## Tl$_3$Y$_2$NpS$_6$ in No. 12
r2SCAN+rVV10 results
normalized first moment of the occupied Np 5f projected density of states about the VBM: -0.30 eV
n(S 3p) per atom summed over filled states: 4.7
normalized first moment of the occupied S 3p projected density of states about the VBM: -2.96 eV

## Ra2Cu2AmNbO8 in P4/mmm
r2SCAN+U results
NN Nb–O separation: 1.96 Å
NN Cu–O separation: 2.00 Å
NN Am–O separation: 2.47 Å
NN Ra–O separation: 2.85 Å

## cubic Rb$_2$KGaF$_6$
r2SCAN shifted to the HSE06 gap results
zero-frequency electronic refractive index: 1.43
ion-clamped dielectric constant: 2.04
n at 589 nm: 1.43
Abbe value: 110
direct absorption edge (α = 1 μm⁻¹): 8.85 eV
calculated blueshift of the absorption onset from the bandgap: 0.39 eV

## LaIn$_2$Ge$_2$ in No. 164
DFT (r2SCAN) results
average interband ε₂ between 800 and 2500 nm: 26

## Sr$_2$Pt$_3$AuSi$_4$ in No. 115
DFT (r2SCAN) results
principal EFG component V$_{zz}$ at the Sr site: 1.96 ×10²¹ V/m²
electric field gradient asymmetry η at the strontium nucleus: 0.41
magnitude of e²qQ/h at the Sr site: 14.4 MHz
highest nuclear quadrupole resonance frequency of strontium: 2.37 MHz

## BiCuOSe (bismuth copper selenium oxide) in No. 129
r2SCAN shifted to the HSE06 gap results
zero-frequency electronic refractive index: 3.32
ion-clamped dielectric constant: 11.0
n at 589 nm: 4.22
Δn (long-wavelength limit): 0.151
birefringence at a wavelength of 589 nm: 0.065
direct absorption edge (α = 1 μm⁻¹): 1.27 eV

## MgPd$_4$Sb$_2$ in No. 123
DFT (r2SCAN) results
N(E$_F$) with SOC: 0.44 per eV per atom

## Tb3Si2S8I in C2/c
DFT (r2SCAN) results
principal EFG component V$_{zz}$ at the Si site: -1.06 ×10²¹ V/m²
electric field gradient asymmetry η at the silicon nucleus: 0.25
principal EFG component V$_{zz}$ at the I site: -23.9 ×10²¹ V/m²
electric field gradient asymmetry η at the iodine nucleus: 0.16
magnitude of e²qQ/h at the I site: 398 MHz
highest nuclear quadrupole resonance frequency of iodine: 119 MHz